Calculated properties

formula; system; theory; remark; net Ir atom uptake per ALD cycle at 200 °C [atoms/nm²]
Ir thermal ALD on Ir(100) with Ir(acac)(CO)2 as the precursor and NH3 as the co-reactant; doses: 10 Pa for 2 s then 100 Pa for 10 s, with 5 s purges, acac: acetylacetonate; a mean-field microkinetic model on rev-vdW-DF2 (worse than guessing on published processes); "this model missed its lab check; the model has no sink for the precursor's carbon, so any that stays limits growth; saturation is unsure, as dense layers rebuild the surface; no growth of Ir, with solid C favoured; that may be false, as this functional puts deposition too far uphill; not yet steady"; 0.0096